DFT results

- amorphous SiO2 film surface with an areal OH density of 4.1/nm², bis(cyclopentadienyl)dimethylhafnium adsorbed, simulation cell cross-section 1.45 nm²: HSE06-D3(BJ)//r2SCAN+rVV10 (remark: not checked against measurements; one patch of a glass that a learned potential made; the slab has a lower form) molecular adsorption energy (negative if bound) -1.35 eV
- amorphous Si3N4 with 4.3 NH2 and 4.3 NH per nm², bis(ethylcyclopentadienyl)ruthenium adsorbed on a full inhibitor layer of CF3COOH (bound by CF3COOH + NH2* → C2O2F3* + NH3; 3.4 per nm²), less one molecule per cell,, 1.16 nm² cell: ωB97M-V//r2SCAN+rVV10 (remark: not checked against measurements; one patch of a glass that a learned potential made; the slab has a lower form) molecular adsorption energy (negative if bound) -0.98 eV
- clean tungsten (110) surface, tetrakis(dimethylamido)hafnium adsorbed on a full inhibitor layer of butanal (bound by butanal → C4H7O* + ½ H2; 4.0 per nm²), simulation cell cross-section 1.48 nm²: r2SCAN+rVV10 (remark: not checked against measurements) molecular adsorption energy (negative if bound) -0.71 eV
- hydroxylated monoclinic ZrO2(-111) with 4.5 bridging OH nm⁻², MoO2Cl2 adsorbed on a full inhibitor layer of butanal (bound by butanal + H* → C4H9O*; 3.0 per nm²), less one molecule per cell,, simulation cell cross-section 1.33 nm²: optB88-vdW//r2SCAN+rVV10 (remark: not checked against measurements) molecular adsorption energy (negative if bound) -2.10 eV
- bare Ru(0001), tris(dimethylamino)silane adsorbed on a full inhibitor layer of (dimethylamino)trimethylsilane (bound by SiMe3(NMe2) → SiC5H14N* + ½ H2; 1.9 per nm²), 1.57 nm² cell: optB88-vdW//r2SCAN+rVV10 (remark: not checked against measurements) molecular adsorption energy (negative if bound) -0.71 eV
- clean copper (111) surface, MoO2Cl2 adsorbed on a full inhibitor layer of acetylacetone (enol) (bound by Hacac → C5H7O2* + ½ H2; 2.7 per nm²), less one molecule per cell,, simulation cell cross-section 1.48 nm²: rev-vdW-DF2//r2SCAN+rVV10 (remark: not checked against measurements) molecular adsorption energy (negative if bound) -1.35 eV
- clean TiN(100), (1-ethyl-1,4-cyclohexadiene)(ethylbenzene)ruthenium adsorbed on a full inhibitor layer of butanethiol (bound by BuSH → C4H9S* + ½ H2; 5.6 per nm²), simulation cell cross-section 1.78 nm²: optB88-vdW//r2SCAN+rVV10 (remark: not checked against measurements; the reference layer relaxed to a lower form) molecular adsorption energy (negative if bound) -0.72 eV
- native copper oxide modeled as Cu2O(100) with 5.6 bridging OH nm⁻², (benzene)(1,3-cyclohexadiene)ruthenium adsorbed, simulation cell cross-section 1.43 nm²: rev-vdW-DF2//r2SCAN+rVV10 (remark: not checked against measurements) molecular adsorption energy (negative if bound) -0.74 eV
- bare Mo(110), tetrakis(dimethylamido)hafnium adsorbed, 1.12 nm² cell: r2SCAN+rVV10 molecular adsorption energy (negative if bound) -3.72 eV
- amorphous HfO2 film surface with an areal OH density of 6.7/nm², HCOOH adsorbed, simulation cell cross-section 1.19 nm²: HSE06-D3(BJ)//r2SCAN+rVV10 (remark: not checked against measurements; one patch of a glass that a learned potential made) molecular adsorption energy (negative if bound) -1.19 eV
- AlN(0001) with 0.75 ML NH2 + 0.25 ML NH3 on the surface Al atoms, tricarbonyl(1,3-cyclohexadiene)ruthenium adsorbed, simulation cell cross-section 1.00 nm²: r2SCAN+rVV10 (remark: not checked against measurements; the polar slab has an unscreened field) molecular adsorption energy (negative if bound) -0.63 eV
- Si(100)-(2×1), with one Cl on each dimer atom, MoO2Cl2 adsorbed, 1.18 nm² cell: rev-vdW-DF2//r2SCAN+rVV10 (remark: not checked against measurements) molecular adsorption energy (negative if bound) -0.26 eV